initially bare Al(100), after adsorbing 6.3 N per nm², 1.27 nm² cell / r2SCAN+rVV10 (remark: a rebuilt layer, which a real surface needn't reach) / mean Bader charge (added N bonded to 3 Al): -2.44 e / mean N-Al bond length (added N bonded to 3 Al): 1.828 Å
rearranged form of bare C54-TiSi2(001), after adsorbing 15.3 O per nm², 1.57 nm² cell / r2SCAN+rVV10 (remark: a rebuilt layer, which a real surface needn't reach) / mean Bader charge (added O bonded to 1 Si and 1 Ti): -1.45 e / mean O-Ti bond length (added O bonded to 1 Si and 1 Ti): 1.850 Å / mean O-Si bond length (added O bonded to 1 Si and 1 Ti): 1.605 Å
β-Si3N4(10-10) surface with NH2 and NH densities of 4.5 and 4.5 per nm², after 6.0 HF per nm² were adsorbed, 1.32 nm² cell / r2SCAN+rVV10 / mean Bader charge (added H bonded to 1 N): 0.43 e / mean H-N bond length (added H bonded to 1 N): 1.034 Å
fluorinated anatase TiO2(101), with 5.2 terminal F and 5.2 bridging F per nm², after adsorbing 1.7 HF per nm², 1.16 nm² cell / r2SCAN+rVV10 (remark: a rebuilt layer, which a real surface needn't reach) / mean Bader charge (added H bonded to 1 O): 0.65 e / mean H-O bond length (added H bonded to 1 O): 0.970 Å
F-substituted GaN(0001) (5.7 N per nm² → 3 F each, F/Ga_top = 3/4), 1.05 nm² cell / r2SCAN+rVV10 (remark: a rebuilt layer, which a real surface needn't reach; the polar slab has an unscreened field) / mean Bader charge (added F bonded to 2 Ga, with at least one of those over 0.6 Å above it): -0.76 e / mean F-Ga bond length (added F bonded to 2 Ga, with at least one of those over 0.6 Å above it): 1.926 Å